crystal & space group & theory & alloy formation enthalpy from the P1 parent compounds K$_{2}$Sb$_{2}$SSe$_{3}$ and K$_{2}$Sb$_{2}$STe$_{3}$ [meV per atom] \\
\hline
K2Sb2STe2Se & P1 & HSE06 hybrid DFT & 13.47 \\